Calculated properties

With DFT-r2SCAN, we obtain for YCoRh (space group Imma) a cell volume per atom of 16.8 Å3/atom. Calculations on CaMnOS (space group #186) with DFT-r2SCAN yield a me* in the ab plane of 2.0 m_0 and an effective mass of electrons along the crystallographic c axis of 3.9 m_0. Calculations on Ta3Te2 (space group #139) with r2SCAN+rVV10 yield a ⟨V_Bader⟩(Ta) of 16.9 Å^3 and a ⟨V_Bader⟩(Te) of 30.5 Å^3. Calculations on Ni5Pt7 (space group #25) with DFT-r2SCAN yield a density of states at the Fermi energy of 0.61 per eV per atom. Calculations on BaMg2Ni (space group #63) with DFT-r2SCAN yield an electric field gradient Vzz at Ba of 6.10 ×10²¹ V/m², a quadrupole asymmetry parameter for barium of 0.68, an absolute value of eQV_zz/h at the barium nucleus of 34.8 MHz, a highest pure quadrupole resonance frequency of barium of 18.7 MHz, an electric field gradient Vzz at Mg of 1.47 ×10²¹ V/m² and a quadrupole asymmetry parameter for magnesium of 0.44. Calculations on BaLaAuTeS2 (space group Cmcm) with r2SCAN+rVV10 yield a conduction-band density-of-states effective mass of 1.3 m_0, an effective density of states at the conduction band edge at room temperature of 3.9e+19 per cm³, a splitting between the lowest and second-lowest conduction bands of 0.11 eV, a hole eff. mass of 0.65 m_0, an effective hole mass for density of states calculations of 1.4 m_0 and an effective density of states at the valence band edge at room temperature of 3.9e+19 per cm³. Calculations on CuLi7N4Yb2 (space group #44) with DFT-r2SCAN yield a cell volume per atom of 12.3 Å3/atom. Calculations on Ag2CuO4Pt (space group #10) with DFT-r2SCAN yield a hole mass along the b-axis of 1.6 m_0, a mh* (∥ a) of 1.6 m_0 and an effective mass of holes along c* of 6.3 m_0. With DFT-r2SCAN, we obtain for Rh2SiZn (space group #225) a shortest Rh–Si distance of 2.55 angstrom and a shortest Rh–Zn distance of 2.55 angstrom. Calculations on AcN3W (space group #161) with DFT-r2SCAN yield a hole effective mass mh* in the (001) plane of 1.1 m_0 and an effective hole mass along the crystallographic c axis of 1.2 m_0. Calculations on H4KN2Rb (space group #6) with r2SCAN with spin–orbit coupling yield an electronic band gap at the r2SCAN+SOC level of 2.64 eV. Calculations on TlAgPu2Br8 (space group P2/m) with r2SCAN+rVV10 yield a computed lowest direct bandgap of 1.06 eV and a computed Eg (with SOC) of 0.88 eV. With r2SCAN shifted to the HSE06 gap, we obtain for CuLi2O4Pt (space group #10) a zero-frequency electronic refractive index of 2.23, a high-frequency relative permittivity of 4.98, an index of refraction at 589 nm of 2.32, a birefringence Δn at long wavelengths of 0.213, a Δn at 589 nm of 0.262 and an Abbe's number of 17. Calculations on Al2Au5Cu5 (space group #12) with DFT-r2SCAN yield a ⟨q_Bader⟩(Cu) of 0.10 e, a ⟨q_Bader⟩(Au) of -0.83 e and a ⟨q_Bader⟩(Al) of 1.82 e. With DFT-r2SCAN, we obtain for Ga3La2 (space group #63) a ⟨V_Bader⟩(La) of 25.7 Å^3 and a ⟨V_Bader⟩(Ga) of 25.6 Å^3. Calculations on AcCsMnTe3 (space group #11) with r2SCAN+rVV10 yield a magnitude of the spin contribution to the manganese magnetic moment in the presence of SOC of 4.30 Bohr magnetons. With r2SCAN+rVV10, we obtain for AgCl6KRe (space group #163) an E above hull of 48 meV/atom, a crystal binding energy relative to isolated atoms of 3.40 eV atom⁻¹, a density of 3.66 g cm⁻³ and a SOC-corrected formation energy of -1.174 eV atom⁻¹. Calculations on I6O18Rb2Sn (space group #148) with DFT-HSE06 yield a computed bandgap of 4.58 eV. Calculations on Eu5I3O10Se2 (space group #12) with DFT-r2SCAN yield a N(EF) with SOC of 0.74 per eV per atom. Calculations on AlLa6Se5 (space group #12) with r2SCAN+rVV10 yield an electric field gradient Vzz at Al of 0.16 ×10²¹ V/m², a quadrupole asymmetry parameter for aluminum of 0.12, an absolute value of eQV_zz/h at the aluminum nucleus of 0.560 MHz and a highest pure quadrupole resonance frequency of aluminum of 0.167 MHz. Calculations on MnO21Pb8Si6 (space group #167) with r2SCAN+U yield a m(Mn) of 4.31 Bohr magnetons. Calculations on Br2PS4Tl5 (space group #38) with DFT-HSE06 yield a computed bandgap of 1.94 eV. With DFT-r2SCAN, we obtain for hexagonal perovskite Ba3ErO9Ru2 an O 2p PDOS per atom integrated over occupied states of 5.0 and an occupied O 2p band center relative to the valence band maximum of -3.40 eV. Calculations on Y3Ag2Al4 (space group C2/m) with DFT-r2SCAN yield an Y 4d PDOS per atom integrated over occupied states of 2.1, an EF-referenced center of mass of the occupied Y 4d partial DOS of -2.16 eV, an Ag 4d PDOS per atom integrated over occupied states of 9.7, an EF-referenced center of mass of the occupied Ag 4d partial DOS of -5.46 eV, an Al 3p PDOS per atom integrated over occupied states of 2.4 and an EF-referenced center of mass of the occupied Al 3p partial DOS of -2.47 eV. Calculations on MgScRhO4 (space group Imma) with DFT-r2SCAN yield a slope of Eg versus pressure of 9.9 meV/GPa, a computed hydrostatic deformation potential of the gap (dE_g/dlnV) of -1.62 eV, a computed direct-gap volume deformation potential aV of -1.62 eV and a bulk modulus under hydrostatic loading of 163 GPa. Calculations on BaPt2S4 (space group #11) with DFT-r2SCAN yield an electric field gradient Vzz at Ba of -4.09 ×10²¹ V/m², a quadrupole asymmetry parameter for barium of 0.26, an absolute value of eQV_zz/h at the barium nucleus of 23.3 MHz and a highest pure quadrupole resonance frequency of barium of 11.8 MHz. With DFT-r2SCAN, we obtain for Ca3Ga3Rh (space group #12) a worst-axis resistivity scaling figure of merit ρ0 × λ of 46.2 ×10⁻¹⁶ Ω m². Calculations on CaLa2PtO6 (space group P21/c) with r2SCAN shifted to the HSE06 gap yield a direct absorption onset at α = 1 μm⁻¹ of 4.20 eV, a computed optical absorption onset relative to Eg of 0.13 eV, a direct absorption onset at α = 10 μm⁻¹ of 4.69 eV, a coefficient of direct absorption for 589 nm light of 0.00 per μm and a theoretical maximum power conversion efficiency of a 0.5 μm thick solar cell from direct absorption of 0.0 %. Calculations on Co4Si7Ta4 (space group #139) with DFT-r2SCAN yield a Ta 5d PDOS at EF (states/eV/Ta atom) of 0.69, a Co 3d PDOS at EF (states/eV/Co atom) of 0.61 and a Si 3p PDOS at EF (states/eV/Si atom) of 0.12. Calculations on ZrPd4Sn (space group Cmmm) with DFT-r2SCAN yield an intensity reflection coefficient at 450 nm of 44 %, an intensity reflection coefficient at 550 nm of 48 %, an intensity reflection coefficient at 633 nm of 46 % and an intensity reflection coefficient at 650 nm of 45 %. With DFT-r2SCAN, we obtain for Au2PdTi2 (space group #12) a ⟨V_Bader⟩(Ti) of 10.5 Å^3, a ⟨V_Bader⟩(Pd) of 18.2 Å^3 and a ⟨V_Bader⟩(Au) of 21.5 Å^3. With r2SCAN+rVV10, we obtain for AgAsLi2Se4 (space group #82) an energy separation ΔE to the next valence band of 0.00 eV.